First-principles data

At the RPBE level, one Co adatom at the A step of Cu(111), the step with a square microfacet shows an energy at the step's foot relative to the terrace of -0.643 eV.
At the ωB97M-V/SMD//B3LYP-D4 with no outer waters level, the aqueous equilibrium [ZrF6]²⁻ + F⁻ ⇌ [ZrF7]³⁻ (remark: this method missed its lab check; the method's mean absolute error on like measurements is 8.1 log units) shows a log10 of the binding constant at 25 °C of -2.1 and a standard Gibbs energy of reaction at 25 °C of 12.2 kJ/mol.
According to r2SCAN+rVV10, SiCl2 adsorbed on bare Si(100), with buckled dimers (p(2×2)) (coverage 0.85 per nm², intact) (remark: at best metastable, as a reacted form is lower in r2SCAN+rVV10) has a net Bader charge on the adsorbate of -0.14 e and a vacuum level shift on adsorption of 0.07 eV.
At the RPBE on rescaled r2SCAN geometries level, a free-standing 3.04 nm thick (110) film of NiAl (space group Pm-3m) (15 atomic layers, with 8.6 F atoms/nm² adsorbed in an ordered layer on the top face) shows a density of states at the Fermi level (per atom of the conductor) of 0.448 states/(eV atom).